| formula | space group | case | theory | result | measured |
|---|---|---|---|---|---|
| tetragonal Ti4CuAl | #123 | under biaxial strain of +1.5% in the (110) plane, other dimensions fixed | r2SCAN | mean distance to the nearest neighbour 2.781 Å; shortest distance from Al to its first shell of neighbours 2.862 Å; longest distance from Al to its first shell of neighbours 2.941 Å | - |
| tetragonal Ti2MoSn | #131 | - | TM | density of states within about 0.4 eV of the Fermi level 1.270 states/eV per atom | - |
| tetragonal Ni2Al3 | #139 | -1.2% uniaxial deformation along [100] | r2SCAN | lattice constant c 14.19 Å; density 5.305 g/cm³; mean distance to the nearest neighbour 2.455 Å; shortest distance from Al to its first shell of neighbours 2.433 Å; longest distance from Al to its first shell of neighbours 2.986 Å; mean transverse strain 0.526 % | unstrained Ni2Al3 (P-3m1): density 4.9 g/cm³ |
| Sc2C | P-3m1 | at 4 GPa | r2SCAN | lattice constant a 3.286 Å; lattice constant c 5.552 Å; density 3.261 g/cm³; mean distance to the nearest neighbour 2.263 Å; shortest distance from C to its first shell of neighbours 2.263 Å; longest distance from C to its first shell of neighbours 2.263 Å | - |
| tetragonal WAg5Zn4 | #123 | - | HSE06 | theoretical band gap 0.00 eV | - |
| rhombohedral Rb2GeSe2O8 | #166 | - | revTPSS | theoretical band gap 2.99 eV | - |
| monoclinic MgSn3PbSe5 | #8 | +1% uniaxial deformation along [001] | HSE06 | lattice constant a 13.97 Å; lattice constant b 4.195 Å; lattice constant c 10.53 Å; density 6.104 g/cm³; mean distance to the nearest neighbour 2.828 Å; shortest distance from Mg to its first shell of neighbours 2.739 Å | - |
| orthorhombic Zr3AlN | #63 | - | r²SCAN-L | theoretical band gap 0.00 eV | - |
| Pd2TeSeS2 | P1 | P1 order with 44% unlike pairs | PBEsol | theoretical band gap 0.00 eV | - |
| orthorhombic W2RuPt | #47 | - | PBEsol | density of states within about 0.2 eV of the Fermi level 0.578 states/eV per atom; mean Fermi velocity 5.108 10⁵ m/s; shear modulus (Hill average) 163.7 GPa; Young's modulus (Hill average) 420.6 GPa; Poisson's ratio (Hill average) 0.285; longitudinal speed of sound in a polycrystal 5.407 km/s | - |
| Ga3BN2P2 | Pm | - | HSE06 | theoretical band gap 0.00 eV | - |
| orthorhombic BaLuCuTe3 | #63 | - | HSE06 | theoretical smallest direct gap 1.546 eV; median energy of the optical transitions 4.932 eV | - |